DFT results

1. Ni4TiZr2Sb4 (space group Pm): DFT-r2SCAN magnetic moment 0.00 μB/atom
2. Pd2IrY4 (space group R-3m): DFT-r2SCAN volume 23.6 Å³/atom
3. Al3Ni2La3 (space group Cmcm): DFT-r2SCAN unscreened plasma energy of free electrons 2.85 eV, least unscreened plasma energy over polarisations 2.30 eV, lowest plasmon 12.78 eV, plasmonic quality −ε1/ε2 at 633 nm 0.25, sunlight absorbed by an opaque piece 38 %, daylight through a 10 nm film 24 %
4. KWO8P2 (space group P2_1/c): r²SCAN+U hole mass (along a) 2.1 m_e
5. NdLa3O4Se3 (space group Amm2): DFT-r2SCAN electron density of states mass 0.84 m_e, effective density of conduction states at 300 K 1.9e+19 per cm³, distance to the next conduction band 1.13 eV, hole mass 0.60 m_e, hole density of states mass 3.5 m_e, effective density of valence states at 300 K 1.6e+20 per cm³
6. LaPtCuGe2 (space group I-4m2): DFT-r2SCAN nearest neighbours (Cu–Ge) 2.50 Å, nearest neighbours (Pt–Ge) 2.50 Å, nearest neighbours (La–Ge) 3.30 Å
7. In5Y4Ca (space group P4/mmm): DFT-r2SCAN elastic constant (C11) 65.4 GPa, elastic constant (C12) 51.6 GPa, elastic constant (C13) 48.9 GPa, elastic constant (C33) 68.0 GPa, elastic constant (C44) 45.2 GPa, elastic constant (C66) 47.0 GPa
8. ZnCeAsN (space group R-3m): DFT-r2SCAN quadrupole coupling size (As) 18.9 MHz, highest NQR line (As) 9.45 MHz, field gradient Vzz (N) -0.68 ×10²¹ V/m², field gradient's asymmetry (N) 0.00, quadrupole coupling size (N) 0.338 MHz, highest NQR line (N) 0.253 MHz
9. Pt3Pd2Ca (space group P6/mmm): DFT-r2SCAN (remark: metallic, and in good metals electrons carry most of the heat) bulk over shear modulus 2.27, longitudinal sound speed 4.52 km/s, transverse sound speed 2.38 km/s, mean sound speed 2.66 km/s, Debye temperature 302 K, minimum lattice thermal conductivity 0.75 W/(m K)
10. ZnAuBa2 (space group Amm2): DFT-r2SCAN unscreened plasma energy of free electrons 3.22 eV, least unscreened plasma energy over polarisations 2.49 eV, lowest plasmon 7.39 eV, plasmonic quality −ε1/ε2 at 633 nm 1.1, sunlight absorbed by an opaque piece 38 %, daylight through a 10 nm film 51 %
11. Cr3V (space group Cmcm): r²SCAN with spin–orbit coupling orbital moments (spins along b, V) -0.022 μB, orbital moments (spins along a, V) -0.019 μB
12. W2TiAlO8 (space group P-1): r²SCAN+U nearest neighbours (Ti–O) 1.83 Å, nearest neighbours (W–O) 1.84 Å, nearest neighbours (Al–O) 1.85 Å
13. CuRh4Ti3 (space group P4/mmm): DFT-r2SCAN formation energy -0.72 eV/atom
14. HoPr2Cs3Se6 (space group C2/m): r²SCAN+rVV10 formation energy -2.02 eV/atom
15. ordered HgGe0.5Si0.5P2 (space group I-4): DFT-r2SCAN r2SCAN gap without the coupling 0.99 eV
16. FeTiY2Si2 (space group P-4m2): DFT-r2SCAN field gradient Vzz (Y) -0.52 ×10²¹ V/m², field gradient's asymmetry (Y) 0.52, field gradient Vzz (Ti) -0.14 ×10²¹ V/m², field gradient's asymmetry (Ti) 0.51, quadrupole coupling size (Ti) 0.859 MHz, highest NQR line (Ti) 0.179 MHz